When Ga2Mg4Y (Cmmm, orthorhombic) is calculated with RPBE (remark: −0.27 eV on another face), the energy of hydrogen adsorption with the revised Perdew–Burke–Ernzerhof (RPBE) functional is -0.01 eV. We ran RPBE on the (001) face of Au9NaZn3 (C2/m, monoclinic) (slab: large) and found that its energy of hydrogen adsorption with the revised Perdew–Burke–Ernzerhof (RPBE) functional is 0.282 eV, its ΔE_CO* (RPBE) is -0.16 eV and its E_ads(H) − E_ads(CO) (RPBE) is 0.45 eV.